Simulation summary

[rev-vdW-DF2//r2SCAN+rVV10] Si(001)-(2×1):H surface with SB steps of the nonrebonded type, bare only at the reaction site, reaction Si3H8(g) → Si2H5* + SiH3* (dissociative adsorption) at two neighbouring atoms of a step's edge (bare Si and bare Si), 4.73 nm² cell (remark: r2SCAN+rVV10 missed its lab check on barriers; a spin crossing wasn't calculated): activation energy from the adsorbed state = 0.41 eV, E_TS relative to separated reactants = -0.08 eV, reverse activation energy = 2.41 eV, maximum uphill energy along the reaction pathway, from any state to any later one = 0.41 eV
[HSE06-D3(BJ)//r2SCAN+rVV10 with a ωB97M-V cluster correction] amorphous SiO2 surface with a coverage of 4.1 OH/nm², etch step (*O)3SiF + SF4(g) → (*O)2SiF2 + *OSF3 (SF4 breaking the Si-O back bond), at the Si that starts bonded to F at 1.58, O at 1.60, O at 1.61 and O at 1.63 Å, whose 1.60 Å bond breaks, 1.45 nm² cell (remark: r2SCAN+rVV10 missed its lab check on barriers; one patch of a glass that a learned potential made; one site of one small amorphous model; the reference surface relaxed to a lower form; the surface is metastable, as it has a lower form): activation energy from the adsorbed state = 0.98 eV, TS energy relative to isolated reactants = 0.46 eV, reverse activation energy = 0.17 eV, largest energy rise from any state to a later one on the reaction profile (overall barrier) = 0.99 eV
[HSE06-D3(BJ)//r2SCAN+rVV10] amorphous HfO2 with a surface OH concentration of 6.7 per nm², reaction O-H* + AlCl3 → O-AlCl2* + HCl (first ligand exchange), 1.19 nm² cell (remark: r2SCAN+rVV10 missed its lab check on barriers; a higher saddle may lie on the way; a more strongly bound state lies off this path; one patch of a glass that a learned potential made): activation energy from the adsorbed state = 0.86 eV, overall energy barrier including desorption (largest rise from any state to a later one) = 1.09 eV
[r2SCAN+rVV10] β-Si3N4(0001) terminated with 6.0 NH2 and 6.0 NH groups per nm², reaction N-SiH3* + N → N-SiH2* + NH (hydrogen abstraction by a radical; following N-H* + SiH3(NiPr2) → N-SiH3* + HNiPr2; the grafted Si is bonded to one NH of the surface), 1.50 nm² cell (remark: not checked against measurements): activation energy from the adsorbed state = 0.37 eV, TS energy relative to isolated reactants = 0.25 eV, reverse activation energy relative to the adsorbed products = 0.23 eV, overall energy barrier including desorption (largest rise from any state to a subsequent one) = 0.39 eV